Computed values

- InGaZnO4 in a low-density amorphous state at 4.75 g/cm³, In atom (bonded to 5 O; 3.81 Å from the defect) at an O vacancy holding two H (charge 0; as two H on metals; the missing O was bonded to 2 In and 1 Zn; nearest metals In at 2.1 Å, In at 2.5 Å, Zn at 2.5 Å, Zn at 2.6 Å and Zn at 3.7 Å): DFT (r2SCAN) (remark: not checked against measurements; a learned potential made the glass; with the core hole its sign may differ) In 1s XPS binding energy shift (initial-state approximation) referenced to the mean of all In sites in the defect-free film -0.04 eV, initial-state In 1s core-level binding energy shift relative to the same atom in the defect-free structure 0.05 eV